Simulation summary

## PdPt4Te8 (R-3m)
r2SCAN+rVV10 results
EFG Vzz (Pd): 1.81 ×10²¹ V/m²
EFG asymmetry parameter η at the Pd site: 0.00
magnitude of CQ(Pd): 28.9 MHz
highest NQR transition frequency for Pd: 8.68 MHz

## Ag2SbSe2S (Cmc2_1)
r2SCAN+rVV10 results
EFG Vzz (Se): 17.1 ×10²¹ V/m²
EFG asymmetry parameter η at the Se site: 0.62
EFG Vzz (S): 9.08 ×10²¹ V/m²
EFG asymmetry parameter η at the S site: 0.44
magnitude of CQ(S): 15.2 MHz
highest NQR transition frequency for S: 7.86 MHz

## Mg2Ir2Al (Immm)
r2SCAN results
EFG Vzz (Mg): -1.77 ×10²¹ V/m²
EFG asymmetry parameter η at the Mg site: 0.32
magnitude of CQ(Mg): 8.52 MHz
highest NQR transition frequency for Mg: 2.51 MHz
EFG Vzz (Al): 6.66 ×10²¹ V/m²
EFG asymmetry parameter η at the Al site: 0.55

## KCdSnBr5 (C2/c)
r2SCAN+rVV10 results
EFG Vzz (K): 1.75 ×10²¹ V/m²
EFG asymmetry parameter η at the K site: 0.04
magnitude of CQ(K): 2.55 MHz
highest NQR transition frequency for K: 1.28 MHz
EFG Vzz (Cd): -3.63 ×10²¹ V/m²
EFG asymmetry parameter η at the Cd site: 0.71

## Y3Mg2TiS8 (R-3m)
r2SCAN results
EFG Vzz (Ti): -6.61 ×10²¹ V/m²
EFG asymmetry parameter η at the Ti site: 0.00
magnitude of CQ(Ti): 39.5 MHz
highest NQR transition frequency for Ti: 8.46 MHz

## Y7Cu3 (P6_3mc)
r2SCAN results
EFG Vzz (Cu): 7.37 ×10²¹ V/m²
EFG asymmetry parameter η at the Cu site: 0.29
magnitude of CQ(Cu): 39.2 MHz
highest NQR transition frequency for Cu: 19.9 MHz

## YNi2Si (P6_3/mmc)
r2SCAN results
EFG Vzz (Y): -7.49 ×10²¹ V/m²
EFG asymmetry parameter η at the Y site: 0.00
EFG Vzz (Ni): 3.26 ×10²¹ V/m²
EFG asymmetry parameter η at the Ni site: 0.00
magnitude of CQ(Ni): 12.8 MHz
highest NQR transition frequency for Ni: 6.39 MHz

## CsRbSbF5 (Cmcm)
r2SCAN results
EFG Vzz (Cs): -1.87 ×10²¹ V/m²
EFG asymmetry parameter η at the Cs site: 0.53
magnitude of CQ(Cs): 0.155 MHz
highest NQR transition frequency for Cs: 0.032 MHz
EFG Vzz (Rb): 1.50 ×10²¹ V/m²
EFG asymmetry parameter η at the Rb site: 0.31